IGZO (R3m), As_Zn, ordered structure, +1 charge state / HSE06 hybrid DFT (remark: its small supercell probably lowers the symmetry) / distance from As to O (the 2 nearest O): 1.83 Å / stretching force constant between As and O (the 2 nearest O): 13.2 eV/Å² / distance from As to O (the 3rd nearest O): 1.86 Å / stretching force constant between As and O (the 3rd nearest O): 8.7 eV/Å² / distance from As to O (the 4th nearest O): 2.53 Å / stretching force constant between As and O (the 4th nearest O): -1.4 eV/Å²
isolated neutral Ta–Ir diatomic system, different orbitals for different spins, lowest state found / scalar-relativistic r²SCAN / expectation value of S² (1.6 Å apart): 0.79 / expectation value of S² (1.8 Å apart): 2.02 / expectation value of S² (2 Å apart): 2.02
H-transfer step from adsorbed CH2OH to the Ru(0001) surface, CH2OH* → CHOH* + H* / optB88-vdW//rev-vdW-DF2 (remark: the same calculation in rev-vdW-DF2 missed its lab check) / activation barrier from the adsorbed reactant: 0.31 eV
slab model of the tetragonal HfO2 (101) surface (P42/nmc, free-standing, 3 cation layers), indices w.r.t. 3.6×3.6×5.2 Å cell, O swapped for 2 F on both sides, 4× per side per 45 Å² / r²SCAN+rVV10 (remark: not checked against measurements; it may have no barrier to the lower form; only metastable) / mean cation Bader charge in cation layer 1 (counted from the surface, mean of both faces): 2.72 e / mean cation Bader charge in cation layer 2 (counted from the surface, mean of both faces): 2.69 e
gas-phase reaction CH3CH(CH3)CHC(CH3)CH3 → Hdmpd + H2, Hdmpd: 2,4-dimethyl-1,3-pentadiene / optB88-vdW//PBE0-D3(BJ) (remark: the same calculation in ωB97M-V missed its lab check on main-group barriers) / activation enthalpy at 298 K (one step): 227.5 kJ/mol
bare Ge(111), with adatoms and rest atoms (2×2), surface Ge atom (bonded to 4 Ge; 1.4 Å below the surface's top heavy atom; one of 9 alike) / r²SCAN on r²SCAN+rVV10 geometries (remark: the real surface's full reconstruction is left out) / Bader charge of Ge (ground state): -0.06 e / Bader charge of Ge (with the core hole, counting its charge): -0.39 e
gaseous TiF(NH2)⁺, doublet, cation of: amidofluorotitanium / ωB97X-D3(BJ) / zero-point energy: 0.736 eV / lowest harmonic wavenumber: 158 cm-1 / highest harmonic wavenumber: 3583 cm-1
W2N (I41/amd), Ta migration by the vacancy mechanism, on W's site, paired with a vacancy of W / PBEsol on r²SCAN geometries (remark: not checked against measurements; may be off by 1 eV or more, as the host rearranges round the W vacancy; the host's order may not be its lowest; a lower path may be missing; activation energies built on it missed their lab check) / migration barrier (along [100]): 5.49 eV / upper bound on the migration barrier (in all three dimensions): 6.07 eV / top of the highest hop in which the guest moves (above the lowest guest-vacancy pair): 4.90 eV
wurtzite GaN (P63mc), As on N's site next to interstitial H, charge -1, atom: N with 4 Ga at 1.91 to 1.99 Å, 2.4 Å from the defect / r2SCAN meta-GGA / Bader charge of N (ground state): -1.62 e / change in the Bader charge of N (from the perfect crystal): -0.01 e
the gas-phase reaction Ti(NMe2)3(OSiH3) → Ti(NMe2)3 + OSiH3 / ωB97M-V//PBE0-D3(BJ) (remark: not checked against measurements; unsure, as CCSD(T) disagrees) / bond dissociation enthalpy at 298 K: 505.6 kJ/mol / Gibbs energy of reaction at 298 K and 1 bar: 457 kJ/mol / Gibbs energy of reaction at 500 K and 1 bar: 421 kJ/mol / Gibbs energy of reaction at 700 K and 1 bar: 386 kJ/mol
otherwise H-passivated 4H-SiC(000-1), reaction SiH2Cl2(g) → SiHCl2* + H* (dissociative adsorption) at two neighbouring top atoms (bare C and bare C), 0.98 nm² slab cell / r²SCAN+rVV10 / zero-point correction to the activation barrier (from the adsorbed state): -0.10 eV / zero-point correction to the transition-state energy (relative to the separated reactants): -0.09 eV / zero-point correction to the adsorption energy before reaction: 0.01 eV / zero-point correction to the reaction energy (from the separated reactants to the product): 0.13 eV
dissociative attachment process e + CBr2I → I⁻ + CBr2 in the gas phase / r²SCAN-D4//ωB97X-D3(BJ) (remark: not checked against measurements) / thermochemical threshold energy at 0 K: -1.15 eV
amorphous SiOCN with 11 at.% H (Si40O40N18C10H14 model), reaction Si-N + H2O → Si-OH + H-N of one molecule with one Si-N bond, one reaction site chosen for its low-lying saddle point, scissile bond 1.68 Å, target Si with a first shell of 3 O and 1 N, leaving N with 1 H and 2 Si at 118° and 125° to the scissile bond / r²SCAN+rVV10 (remark: the glass is a bond-switching model; the attacked bond doesn't fully break) / zero-point correction to the transition-state energy (relative to the free gas and the empty glass): 0.02 eV / zero-point correction to the reaction energy (from the free gas and the empty glass): 0.18 eV
ZrB2 (P6/mmm), H trapped at a vacancy of Zr / PBEsol on rescaled r²SCAN geometries (remark: not checked against measurements) / log10 of the vacancies per host atom needed to trap half of the H (100 °C): -17.9 / log10 of the vacancies per host atom needed to trap half of the H (400 °C): -10.4 / log10 of the vacancies per host atom needed to trap half of the H (800 °C): -6.9
gas-phase dissociative electron attachment e⁻ + TaCl3(NEtMe) → TaCl3⁻ + NEtMe / ωB97M-V//ωB97X-D3(BJ) (remark: not checked against measurements; a ground state's spin is unsure) / thermochemical threshold energy at 0 K: 2.46 eV
the gas-phase dissociative electron attachment e⁻ + Zr(OMe) → Zr + OCH3⁻ / PBE0-D3(BJ)//ωB97X-D3(BJ) (remark: not checked against measurements; an atom's spin-orbit lowering may be too small) / thermochemical threshold energy at 0 K: 3.33 eV
the aqueous conversion of [Fe(C6H4NO2)(H2O)4]²⁺ (octahedral, sextet, ligand bound by 1 carboxyl O and 1 ring N) to [Fe(C6H5NO2)(OH)(H2O)4]²⁺ (octahedral, sextet, ligand bound by 1 carboxyl O, protonated at ring N), balanced by liquid water; ligand, in any protonation state: picolinate / PBE0-D3(BJ)/SMD//B3LYP-D4 with no outer waters (remark: not checked against measurements) / standard Gibbs energy change at 25 °C: 8.4 kJ/mol
Σ5 (310)[001] symmetric tilt grain boundary in rock-salt MgO / r2SCAN meta-GGA / radius of the largest interstitial hole, to the nearest nucleus: 2.68 Å
elementary step C2H5* + O* → CH3CH* + OH* on Co(0001) / rev-vdW-DF2 (remark: not checked against measurements) / reaction energy (each species adsorbed separately): 0.12 eV
amorphous TiO2 with 4.1 OH/nm², reaction MoCl5 → MoCl4* + Cl* at a full inhibitor layer of butylphosphonic acid (bound by BuPO3H2 + OH* → PC4H10O3* + H2O; 3.4 per nm²), lateral cell area: 1.46 nm² / HSE06-D3(BJ)//r²SCAN+rVV10 (remark: not checked against measurements; a product has no bond to the surface, and might desorb; a surface atom is drawn up, over an unknown barrier; one patch of a glass that a learned potential made) / reaction energy (from the separated reactants to the adsorbed products): -1.22 eV
the Σ27 (115)[1-10] symmetric tilt grain boundary in rock-salt TiC / PBEsol + Landauer transport (remark: the same calculation in r2SCAN missed its lab check on pure metals' clean boundaries) / specific resistance: 22.6 fΩ m² / mean electron reflection probability: 87.6 % / Landauer conductance per area: 0.03881 ×10¹⁵ S/m²
reactant adduct in the vapor-phase ligand-exchange step ScBr3 + SiH2Cl2 → ScBr2Cl + SiH2BrCl, calculated as a singlet / ωB97M-V//ωB97X-D3(BJ) (remark: not checked against measurements) / enthalpy at 298 K relative to the separated reactants: -67.8 kJ/mol
gas-phase ion-pair formation e⁻ + Al(allyl)Me2 → AlMe2⁺ + allyl⁻ + e⁻ / r²SCAN-D4//ωB97X-D3(BJ) (remark: not checked against measurements) / thermochemical threshold energy at 0 K: 8.60 eV
surface reaction cyclo[CH2CH2CHCHCH](ads) → CpH(ads) + H(ads) on N/Ti-terminated TiN(100) / harmonic transition-state theory on optB88-vdW//rev-vdW-DF2 (remark: the same calculation in rev-vdW-DF2 missed its lab check on barriers) / log10 of the forward rate constant in s⁻¹ (200 °C): 2.3 / log10 of the forward rate constant in s⁻¹ (300 °C): 4.2 / log10 of the forward rate constant in s⁻¹ (400 °C): 5.7 / log10 of the backward rate constant in s⁻¹ (300 °C, per site at unit coverages): 9.5